Q: What does DFT-r2SCAN give for an In atom (bonded to 6 O; 2.60 Å from the defect) at interstitial H (charge -1; as a hydroxyl; nearest metals Zn at 2.4 Å, In at 2.6 Å, In at 2.6 Å, In at 3.0 Å and In at 3.0 Å) in amorphous oxide with a metal composition of In:Ga:Zn = 4:2:3 (remark: such values missed their lab check, which had only other elements; a learned potential made the glass; it may ionize in a larger cell; metals trap two of the electrons, and in HSE06 such forms are almost never as stable as charge +1; includes a lasting rearrangement of the glass)?
A: The ¹¹⁵In C_Q is 246 MHz and the asymmetry parameter of the nuclear quadrupole interaction is 0.60.

Q: What does DFT-HSE06 give for interstitial H next to interstitial H in zinc-blende ZnSe (F-43m) (in its lowest form at each charge) (remark: the pair may not be bound; not checked against measurements)?
A: The defect level E(+2/0) − Ev, hydrostatic strain with ΔV/V₀ = -1.5% is 0.190 eV, the defect level E(+2/0) − Ev, hydrostatic strain with ΔV/V₀ = +1.5% is 0.350 eV, the Ev-referenced +2/0 charge-state transition energy at -2% biaxial strain in the (001) plane, most favourable orientation is 0.157 eV, the Ev-referenced +2/0 charge-state transition energy at +2% biaxial strain in the (001) plane, most favourable orientation is 0.281 eV, the thermodynamic transition level (+2/0) relative to the valence band maximum, uniaxial stress along [110] giving -1% strain, energetically preferred orientation is 0.210 eV and the thermodynamic transition level (+2/0) relative to the valence band maximum, uniaxial stress along [110] giving +1% strain, energetically preferred orientation is 0.281 eV.

Task: estimate the LDA on r2SCAN+rVV10 geometries result for a freestanding ZrO₂ membrane with (001) faces and 6 cation layers, derived from the polar oIII polymorph (Pca2_1) (bulk P ∥ c, 1×2 cell, 3 × [OH⁻(ads) on the +P face, H⁺(ads) on the −P face] per 53 Å² cell) (remark: not checked against measurements; includes the effect of the field from its faces' net charge; rough, as the bare film leaves this phase).
Answer: E_ads per charge pair put on the faces of the bare film by taking up H₂O (negative if favourable) -2.534 eV

Task: estimate the ωB97M-V//PBE0-D3(BJ) result for the gas-phase reaction ScCl → Sc + Cl (remark: not checked against measurements; spin-contaminated; a ground state's spin is unsure).
Answer: BDE_298 439.8 kJ/mol, ΔG (298 K, 1 bar) 408 kJ/mol, ΔG (500 K, 1 bar) 387 kJ/mol and ΔG (700 K, 1 bar) 365 kJ/mol

Task: estimate the RPBE//r2SCAN+rVV10 result for the reaction SiHCl3(g) → SiHCl2* + Cl* (dissociative adsorption; the two halves go to the two atoms of one dimer) at whichever two nearby dimer atoms give the lowest path (bare Ge and bare Ge) on clean Ge(001)-(2×1) (2.56 nm² surface cell) (remark: not checked against measurements).
Answer: reactant adsorption energy (negative if bound) 0.25 eV and overall reaction energy, from the separated reactants to the product -0.65 eV

Task: estimate the rev-vdW-DF2//r2SCAN+rVV10 result for the reaction O-H* + Ru(tmm)(CO)3 → O-Ru(CO)3(tmm·H)* (Ru(tmm)(CO)3 = tricarbonyl(trimethylenemethane)ruthenium) at a full inhibitor layer of (tert-butyl)(dimethylamino)dimethylsilane (bound by SiMe2(tBu)(NMe2) + H* → SiC6H15* + C2H7N; 2.1 per nm²) on a-SiO₂ (4.1 OH/nm²) (1.45 nm² supercell) (remark: not checked against measurements; from a constrained structure, not a true saddle; one patch of a glass that a learned potential made; the slab has a lower form).
Answer: saddle-point energy relative to the isolated reactants 1.21 eV, reaction barrier from the adsorbed state 1.79 eV and inhibitor-induced shift in transition-state energy (inhibited minus uninhibited surface, each at its best site) 0.97 eV

Task: estimate the r2SCAN+rVV10 result for a neutral Be atom on In's site in clean mixed-dimer InP(001)-(2×4) surface (2.77 nm² surface cell) (remark: this method missed its lab check; includes a rearrangement of the surface).
Answer: segregation energy from the sixth atomic layer to the second atomic layer (a fourfold site next to one cation) (negative if favourable) 0.25 eV

Task: estimate the harmonic transition-state theory on r2SCAN+rVV10//rev-vdW-DF2 result for the dissociation of adsorbed RuO₄ into adsorbed RuO₃ and O on Ru(0001) (remark: the same calculation in rev-vdW-DF2 missed its lab check on barriers; it probably has a faster way to split; the saddle is mainly another motion than the bond's breaking; further bonds break past the saddle).
Answer: log10 of the forward rate constant in s⁻¹ at 200 °C 10.8, log10 of the forward rate constant in s⁻¹ at 300 °C 11.0, log10 of the forward rate constant in s⁻¹ at 400 °C 11.1, lg(k_rev/s⁻¹) at 300 °C, site-normalised, unit coverages 0.2 and log10 of the reactive sticking probability at 300 °C 0.0

Q: What does harmonic transition-state theory on r2SCAN+rVV10//rev-vdW-DF2 give for the dissociation of adsorbed CFO into adsorbed CF and O on Rh(111) (remark: the same calculation in rev-vdW-DF2 missed its lab check on barriers; the slab's lower magnetic state isn't used)?
A: The log10 of the forward rate constant in s⁻¹ at 200 °C is -3.6, the log10 of the forward rate constant in s⁻¹ at 300 °C is -0.8, the log10 of the forward rate constant in s⁻¹ at 400 °C is 1.2 and the lg(k_rev/s⁻¹) at 300 °C, site-normalised, unit coverages is -3.2.

Q: What does LAK on r2SCAN geometries give for the threading edge dislocation (TED) in indium nitride (InN) (P6₃mc) (b = (1/3)⟨11-20⟩, u = [0001], gliding on (1-100), lowest-energy core of those found, periodic array of dipoles, d_core–core = 19 Å) (remark: the same calculation in HSE06 missed its lab check; a filled level lies in the conduction band, which a lone core would probably empty)?
A: The highest occupied level relative to the bulk VBM (bulk band gap 0.23 eV) is 0.68 eV and the energy of the lowest empty state with respect to the top of the bulk valence band, at a bulk energy gap of 0.23 eV is 0.83 eV.

Q: What does r2SCAN+rVV10 give for tetragonal ZrO₂:Ce (P42/nmc, Ce at 18.8% of cations) (fully relaxed, single Zr₂₆Ce₆O₆₄ SQS) (remark: this method missed its lab check)?
A: The orientationally averaged static dielectric constant, clamped cell is 45.0, the lowest eigenvalue of the clamped static dielectric tensor is 22.3, the middle eigenvalue of the static dielectric tensor at fixed strain is 54.5 and the largest eigenvalue of the static dielectric tensor at fixed strain is 58.2.

Task: estimate the HSE06 on r2SCAN geometries result for a Ga atom (bonded to 4 O; 3.65 Å from the defect) at an O vacancy holding one H (charge -1; as H on metal; the missing O was bonded to 1 In and 2 Ga; nearest metals Ga at 1.6 Å, In at 2.1 Å, Ga at 2.5 Å, Zn at 3.4 Å and In at 3.5 Å) in reduced-density amorphous InGaZnO₄ (ρ = 5.53 g cm⁻³) (remark: such values missed their lab check; a learned potential made the glass; metals trap two of the electrons, and in HSE06 such forms are almost never as stable as charge +1; includes a lasting rearrangement of the glass).
Answer: ⁷¹Ga quadrupolar coupling constant C_Q 19.0 MHz

Task: estimate the HSE06 on r2SCAN+rVV10 geometries result for scandium-doped wurtzite GaN (8.33% of cation sites) (0% biaxially strained (0001) film, disorder represented by a single Ga₄₄Sc₄N₄₈ SQS, concerted polarization flip through the flat-layered hexagonal structure).
Answer: calculated Eg (at the transition state) 3.27 eV

Q: What does r2SCAN+rVV10 give for an O atom (in C8H10O2Ru; bonded to C, and to Ru of the surface; one of 2 alike) of reacted tricarbonyl(2,3-dimethylbutadiene)ruthenium (split into C8H10O2Ru (on Al and Ru) and CO (on Ru)) on bare RuAl (110) substrate (adsorbate coverage of 1.00 per nm²) (remark: other products may be lower)?
A: The length of the O–C bond is 1.24 Å, the r(O_ads–Ru_surf) is 2.19 Å and the height above the topmost non-hydrogen atom of the adsorbate-free surface is 2.2 Å.

Task: estimate the ωB97M-V/SMD//B3LYP-D4 result for the aqueous cleavage of the Si-N bond of SiH-NH at a corner of the cage Si4(NH)6, whose other corners bear H (a cluster model of silicon nitride) by HF with H3O⁺ (3 further explicit waters, etchant at 1 mol/L, its parts already together, an alternative to the lowest path found, direct path with no adduct) (remark: this method missed its lab check; ωB97M-V's Si-N barriers are far below those from measured etch rates).
Answer: largest free energy barrier at 25 °C measured from the reactants or any preceding minimum 0.0 kJ/mol

Task: estimate the transition-state theory on rev-vdW-DF2//r2SCAN+rVV10 result for bis(ethylcyclopentadienyl)ruthenium adsorbed on a full inhibitor layer of (dimethylamino)trimethylsilane (bound by SiMe3(NMe2) + H* → SiC3H9* + C2H7N; 3.4 per nm²) on Si(100)-(2×1), with one OH and one H on each dimer, and every OH on the same side of the row (1.18 nm² cell) (remark: not checked against measurements; crowded by its periodic images; with estimated vibrations).
Answer: log10 of the first-order rate constant for molecular desorption in s⁻¹ at 150 °C 12.4

Q: What does HSE06+rVV10 on r2SCAN+rVV10 geometries give for single Pd atom on Se-deficient freestanding monolayer 1T-PtSe₂, one Se atom removed from the top surface (remark: not checked against measurements)?
A: The penetration barrier from above, relative to the landing site is 3.20 eV and the permeation barrier through the sheet from the lower side, relative to the adsorption site where the atom lands is 1.41 eV.

Q: What does RPBE at r2SCAN's lattice give for a defect pair of Hf substituting for Al and interstitial H (Hf_Al–Hᵢ) in α-alumina (R-3c) (q = 0, point group C3)?
A: The bond length r(H–Hf) in the defect centre is 1.732 Å.

Q: What does DD-PBE0 on r2SCAN geometries give for an extra Ru atom in fluorosilicate glass (SiOF) with 7% F (q = +3, EF = Eg/2 above the VBM, average of the lowest-energy sites of all cells) (remark: not checked against measurements; the glass is a bond-switching model)?
A: The incorporation energy relative to an isolated Ru atom is 4.13 eV.

Q: What does transition-state theory on optB88-vdW//r2SCAN+rVV10 give for butyl(dimethylamino)dimethylsilane adsorbed on bare TiN(100) (1.16 nm² cell) (remark: not checked against measurements; crowded by its periodic images)?
A: The Arrhenius activation energy of molecular desorption at 250 °C is 1.43 eV, the log10 of the first-order rate constant for molecular desorption in s⁻¹ at 150 °C is 3.5, the log10 of the first-order rate constant for molecular desorption in s⁻¹ at 250 °C is 6.7, the log10 of the first-order rate constant for molecular desorption in s⁻¹ at 350 °C is 8.9 and the log10 of the first-order rate constant for molecular desorption in s⁻¹ at 450 °C is 10.5.

Task: estimate the DFT-PBEsol result for paired Zr and Si vacancies in zirconium disilicide (ZrSi₂) (Cmcm) (remark: not checked against measurements).
Answer: complex binding energy for Si vacancy and Zr vacancy (> 0 is attractive) -0.24 eV

Q: What does r2SCAN ΔSCF on HSE06 geometries give for an O atom (bonded to 3 Hf at 2.02 to 2.11 Å; 2.0 Å from the defect's centre; 3.4 Å into the amorphous HfO2 from the interface) at an O vacancy (charge +1; spin moment 1 μB; 2.7 Å into the amorphous HfO2 from the interface) in a stack of amorphous HfO2 on amorphous SiO2 (remark: atoms' shifts narrowly missed their lab check; one small model of the interface; the mean of any spin-split line; includes a wider rearrangement of the stack)?
A: The XPS binding-energy shift of O 1s from the same atom's defect-free value is 0.50 eV.

Task: estimate the r2SCAN on HSE06 geometries result for a defect pair of P substituting for Si and a C self-interstitial (P_Si–Cᵢ) in 4H-silicon carbide (4H polytype, charge 0, spin 1/2, on the hexagonal site of Si, about Cs symmetry, nucleus: C with 1 C at 1.40 Å, 1 P at 1.67 Å and 2 Si at 1.99 to 2.21 Å, part of the defect and with the most spin) (remark: in a test radical the isotropic part was over 25% off the all-electron value).
Answer: isotropic ¹³C hyperfine coupling constant 74.3 MHz and axial component b of the carbon-13 hyperfine tensor (A∥ = a + 2b) 47.5 MHz

Q: What does PBE0-D3(BJ)//ωB97X-D3(BJ) give for the gas-phase electron-impact dissociative ionization GaF₃(C₂H₄) + e⁻ → F⁺ + GaF₂(C₂H₄) + 2e⁻ (remark: not checked against measurements)?
A: The Eth (thermochemical, 0 K) is 22.41 eV.

Q: What does B2GP-PLYP-D3(BJ)//ωB97X-D3(BJ) give for the gas-phase dissociative ionization e⁻ + InCl2(dmae) → InCl(dmae) + Cl⁺ + 2 e⁻ (dmae: 2-dimethylaminoethoxo) (remark: not checked against measurements)?
A: The Eth (thermochemical, 0 K) is 16.91 eV.

Task: estimate the DFT-PBEsol result for Al_La-V_La pair in LaAl₂ (Fd-3m) (remark: not checked against measurements).
Answer: complex binding energy for La vacancy and Al on La's site (> 0 is attractive) -0.02 eV

Task: estimate the r2SCAN ΔSCF on r2SCAN+rVV10 geometries result for a C atom (in CH3; bonded to 3 H, and to Ga of the surface) of reacted InMe3 (split into C2H6In (on As) and CH3 (on Ga)) on bare GaAs (110) substrate (adsorbate coverage of 0.74 per nm²) (remark: its lab check passed, but had no case like this; other products may be lower).
Answer: C 1s core-electron binding energy (CEBE) from the adsorbate-free substrate's vacuum level on a scale anchored to one measured line 288.02 eV

Q: What does PBEsol + Boltzmann transport with a constant relaxation time give for YZnAl (P63/mmc) (r2SCAN structure) (remark: the same calculation in r2SCAN missed its lab check on Hall coefficients for a constant mean free path)?
A: The ordinary low-field Hall coefficient RH for B ∥ a at 295 K (negative for electrons) is 0.989 ×10⁻¹⁰ m³/C, the normal Hall coefficient at 295 K in a weak magnetic field parallel to c (negative for n-type conduction) is 3.39 ×10⁻¹⁰ m³/C and the orientation-averaged normal Hall coefficient at 295 K (low field, negative for n-type conduction) is 1.79 ×10⁻¹⁰ m³/C.

Q: What does ωB97M-V//r2SCAN+rVV10 give for the etch reaction NiCl2(s) + iPrOH(g) → NiCl(OiPr)(g) + HCl(g) of NiCl₂ bulk (R-3m) (remark: only r2SCAN+rVV10 has a lab check's verdict)?
A: The overall reaction energy per removed atom is 3.31 eV.

Task: estimate the r2SCAN+rVV10 result for H-adsorbed Ni(110) (θ = 23.6 H/nm², initially adsorbate-free surface) (0.68 nm² surface cell) (remark: its electronic state is in doubt).
Answer: Q_Bader (mean, before modification) of surface Ni that ends up bonded to 2 added H -0.03 e, q_Ni from Bader analysis, averaged over surface Ni with 2 bonded added H, after modification 0.11 e, ⟨d(Ni–Ni)⟩ of the intact back bonds before modification for surface Ni bonded to 2 of the added H atoms 2.443 Å and post-modification average Ni–Ni back-bond distance (unbroken bonds) at surface Ni sites with 2 added H 2.464 Å

Q: What does DFT-r2SCAN give for Si substituting for La (Si_La) in hexagonal lanthanum oxide (charge +1, atom: O with 1 Si at 1.65 Å and 3 La at 2.66 to 2.81 Å, 1.6 Å from the defect)?
A: The ground-state Bader charge of O is -1.56 e and the O Bader charge variation ΔQ with respect to the perfect lattice is -0.20 e.

Q: What does B2GP-PLYP-D3(BJ)//ωB97X-D3(BJ) give for gaseous MoSF⁺ (triplet, cation of: fluorosulfidomolybdenum) (remark: the singlet is spin-contaminated, so the true gap is probably about twice this; spin-contaminated)?
A: The triplet-to-singlet electronic energy change is 0.07 eV.